First-principles data

| formula | system | functional | remark | result |
|---|---|---|---|---|
| amorphous SiO2 with 4.1 OH per nm², carrying the product of O-H* + Ru(EtCp)(dmpd) → O-Ru(EtCp)* + Hdmpd | reaction Ru(EtCp)* + H2 → RuH(EtCp)* + H* (with that H on an atom that held the fragment), 1.45 nm² periodic slab model | r²SCAN+rVV10 | one patch of a glass that a learned potential made; the precursor's own reaction is doubtful; the reference surface isn't in its lowest form; the reference surface relaxed to a lower form; the slab has a lower form | H-O distance at the transition state (a bond that the reaction forms) 1.18 Å; Ru-H distance at the transition state (a bond that the reaction forms) 1.73 Å; H-H distance at the transition state (a bond that the reaction breaks) 1.13 Å; lower bound on the transition state's imaginary frequency 702 cm-1 |
| amorphous TiO₂ with 4.1×10¹⁴ OH/cm² | reaction C2H5O* + H2O → EtOH + OH* at a full inhibitor layer of ethanol (bound by EtOH + OH* → C2H5O* + H2O; 4.1 per nm²), 1.46 nm² periodic slab model | r²SCAN+rVV10 | one patch of a glass that a learned potential made | H-O distance at the transition state (a bond that the reaction forms) 1.19 Å; O-Ti distance at the transition state (a bond that the reaction forms) 2.12 Å; O-H distance at the transition state (a bond that the reaction breaks) 1.23 Å; O-Ti distance at the transition state (a bond that the reaction breaks) 2.10 Å; lower bound on the transition state's imaginary frequency 932 cm-1; zero-point correction to the transition-state energy (relative to the separated reactants) 0.01 eV |
| amorphous HfO₂ with 6.7×10¹⁴ OH/cm² | reaction O-H* + RuO4 → O-RuO3(OH)*, 1.19 nm² periodic slab model | r²SCAN+rVV10 | one patch of a glass that a learned potential made | H-O distance at the transition state (a bond that the reaction forms) 1.18 Å; Ru-O distance at the transition state (a bond that the reaction forms) 2.03 Å; O-H distance at the transition state (a bond that the reaction breaks) 1.24 Å; lower bound on the transition state's imaginary frequency 1383 cm-1; zero-point correction to the transition-state energy (relative to the separated reactants) -0.08 eV |
| clean (100) surface of TiN | reaction C5H7O2* + H2 → Hacac + H* at a full inhibitor layer of acetylacetone (enol) (bound by Hacac → C5H7O2* + ½ H2; 3.4 per nm²), 1.78 nm² periodic slab model | r²SCAN+rVV10 | - | H-O distance at the transition state (a bond that the reaction forms) 0.98 Å; H-H distance at the transition state (a bond that the reaction breaks) 1.94 Å; O-Ti distance at the transition state (a bond that the reaction breaks, shorter of two) 1.89 Å; O-Ti distance at the transition state (a bond that the reaction breaks, longer of two) 2.22 Å; lower bound on the transition state's imaginary frequency 92 cm-1; zero-point correction to the transition-state energy (relative to the separated reactants) 0.16 eV |
| hydroxylated monoclinic ZrO2(-111), with 4.5 bridging OH per nm² | reaction butanal → C4H7O* + H* (as an enolate), 1.33 nm² cell | r²SCAN+rVV10 | - | H-O distance at the transition state (a bond that the reaction forms) 1.30 Å; O-Zr distance at the transition state (a bond that the reaction forms) 2.19 Å; C-H distance at the transition state (a bond that the reaction breaks) 1.35 Å; lower bound on the transition state's imaginary frequency 835 cm-1 |
| amorphous Si2N2O with 1.7 NH2, 3.4 OH and 3.4 NH per nm² | reaction O-H* + MoOCl4 → O-MoCl4(OH)*, 1.18 nm² cell | r²SCAN+rVV10 | one patch of a glass that a learned potential made; the slab has a lower form | H-O distance at the transition state (a bond that the reaction forms) 1.16 Å; Mo-O distance at the transition state (a bond that the reaction forms) 1.91 Å; O-H distance at the transition state (a bond that the reaction breaks) 1.24 Å; lower bound on the transition state's imaginary frequency 308 cm-1 |
| Cu₂O(100) slab with 5.6 bridge-bonded OH per nm² (native Cu oxide model) | reaction Ru(EtCp)(NC4H4) → C11H12NRu* + H* (by C-H scission; Ru(EtCp)(NC4H4) = (ethylcyclopentadienyl)(pyrrolyl)ruthenium), 1.43 nm² periodic slab model | r²SCAN+rVV10 | - | H-O distance at the transition state (a bond that the reaction forms) 1.27 Å; C-Cu distance at the transition state (a bond that the reaction forms) 2.06 Å; C-H distance at the transition state (a bond that the reaction breaks) 1.36 Å; lower bound on the transition state's imaginary frequency 1087 cm-1 |
| amorphous Al₂O₃ with 7.2×10¹⁴ OH/cm² | reaction EtOH → OEt* + H* (by O-H scission; EtOH = ethanol), 1.11 nm² periodic slab model | r²SCAN+rVV10 | one patch of a glass that a learned potential made; the slab has a lower form | H-O distance at the transition state (a bond that the reaction forms) 1.09 Å; O-Al distance at the transition state (a bond that the reaction forms) 1.81 Å; O-H distance at the transition state (a bond that the reaction breaks) 1.37 Å; lower bound on the transition state's imaginary frequency 163 cm-1 |
| amorphous Ta₂O₅ with 4.7×10¹⁴ OH/cm² | reaction O-H* + MoOF4 → O-MoF4(OH)*, 1.27 nm² periodic slab model | r²SCAN+rVV10 | one patch of a glass that a learned potential made; other bonds change too; the slab has a lower form | H-O distance at the transition state (a bond that the reaction forms) 1.12 Å; Mo-O distance at the transition state (a bond that the reaction forms) 1.82 Å; O-H distance at the transition state (a bond that the reaction breaks) 1.32 Å; lower bound on the transition state's imaginary frequency 349 cm-1 |
| 2×1-reconstructed Si(100) with each dimer atom terminated by one H | reaction Si-H* + Hf(OMe)4 → Si-Hf(OMe)3* + MeOH (ligand exchange on a hydrogen-ended surface), 1.18 nm² simulation cell | r²SCAN+rVV10 | - | H-O distance at the transition state (a bond that the reaction forms) 1.22 Å; Hf-Si distance at the transition state (a bond that the reaction forms) 3.17 Å; Si-H distance at the transition state (a bond that the reaction breaks) 1.84 Å; Hf-O distance at the transition state (a bond that the reaction breaks) 2.11 Å; lower bound on the transition state's imaginary frequency 946 cm-1 |